Calculated properties

Formula	Space group	Case	Method	Remark	Axial ⁹¹Zr hyperfine coupling b (A∥ = a + 2b) [MHz]
monoclinic zirconia	P2_1/c	chlorine–niobium defect pair (ClO–NbZr), charge -1, spin 1/2, on the O site with 3 Zr at a mean 2.09 Å, about C1 symmetry, nucleus: Zr with 6 O at 2.03 to 2.26 Å and 1 Cl at 2.61 Å, 3.62 Å from the atom with the most spin	r²SCAN on HSE06 geometries	hardly checked against measurements for such a metal; the isotropic part lacks core polarization; in a test radical the isotropic part was over 25% off the all-electron value	-0.80
HfZrO4 (HZO)	Pc	fluorine–lanthanum defect pair (FO–LaHf), polar orthorhombic phase, Hf and Zr in alternate (001) planes, charge +1, spin 1/2, on the O site with 1 Hf and 2 Zr at a mean 2.11 Å, about C1 symmetry, nucleus: Zr with 7 O at 2.02 to 2.29 Å, 4.02 Å from the atom with the most spin	HSE	a lower, rearranged state exists; the isotropic part lacks core polarization	-5.53
α-alumina	R-3c	calcium–zirconium defect pair (CaAl–ZrAl), charge +1, spin 1/2, about C1 symmetry, nucleus: Zr with 6 O at 2.01 to 2.09 Å, part of the defect, 5.37 Å from the atom with the most spin	DD-PBE0 on HSE06 geometries	the isotropic part lacks core polarization	-0.06